Calculated properties

Formula; System; Method; Remark; Excess energy over the bulk monoclinic (P21/c) polymorph and free H₂O molecules at 0 K [meV per cation]
free-standing Hf₀.₅Zr₀.₅O₂ slab (parent phase: polar orthorhombic Pca21, orientation: (010), cation layers: 8); polar axis along c, alternating Hf and Zr planes, 2 H₂O adsorbed per 27 Å² surface cell on each side; r2SCAN+rVV10; not checked against measurements; 11.2
substrate-free ZrO₂ film 4 cation layers thick, cut parallel to the (001) plane of the tetragonal P42/nmc crystal; orientation given for a 3.6 × 3.6 × 5.2 Å bulk cell, each surface carrying 2 adsorbed H₂O per 26 Å²; r2SCAN on r2SCAN+rVV10 geometries; "not checked against measurements; it may have no barrier to the lower form; only metastable"; 92.5